Computed values

ZrMnNi (Amm2) by PBE -> calculated band gap on the k-point mesh, which may exceed the true gap (0 if below 0.1 eV) 0.00 eV
Al$_{2}$GaN$_{3}$ (P6$_{3}$mc) by SevenNet-l3i5 (machine-learned potential) -> volume 11.0 Å³ per atom